Simulation summary

Task: estimate the DFT-r2SCAN result for FePtCu2 [No. 99] (on the lattice of FeNiCu2) (remark: without LO-TO splitting).
Answer: highest zone-center phonon 317 cm⁻¹

Q: What does DFT-PBEsol give for TiVGe [No. 139] (-0.5% uniaxial strain along [100]) (remark: without LO-TO splitting)?
A: The highest zone-center phonon is 327 cm⁻¹.